an O vacancy with added F near the interface of amorphous Al2O3 on amorphous SiO2, 0.5 Å into the amorphous SiO2 from interface 1 | TASK (remark: one site in one model; includes a wider rearrangement of the stack; the same calculation in HSE06 missed its lab check) | +1/-1 trap level above the valence band edge of amorphous Al<sub>2</sub>O<sub>3</sub> 3.79 eV